Calculated properties

optB88-vdW//rev-vdW-DF2 run on elementary step CH3OH* + O* → CH3O* + OH* on Mo(111) (remark: not checked against measurements) finished: reaction energy at infinite separation of the adsorbed species = -0.56 eV
HSE06-D3(BJ)//r2SCAN+rVV10 run on amorphous TiO2 surface bearing 4.1 OH groups per nm², tricarbonyl(trimethylenemethane)ruthenium adsorbed on a full inhibitor layer of pyridine (bound by pyridine + H* → C5H6N*; 1.4 per nm²), 1.46 nm² cell (remark: not checked against measurements; one patch of a glass that a learned potential made; the reference layer relaxed to a lower form) finished: adsorption energy of the intact molecule, negative when bound = -0.84 eV